Computed values

Crystal	Symmetry	System	Theory	Remark	Result
(100) NiNbO4 surface	I4_1md	9.8 Å film	DFT-HSE06	-	net spin moment 0.17 μ_B/atom
VMo4Ge3	C2/c	neutral Mo vacancy, 32-atom cell, from the pure elements	DFT-HSE06	doubtful: it includes the strain energy of another functional's geometry	energy of formation 1.41 eV
(100) CaNi2SiAs surface	I4mm	7.9 Å film	r2SCAN-L	doubtful: it includes the strain energy of another functional's geometry	surface energy 1.20 J/m²
TiVW4N6	Pm	C substituting for N (site 4 of 6), 1 in 12	DFT-PBEsol	-	substitution energy 0.53 eV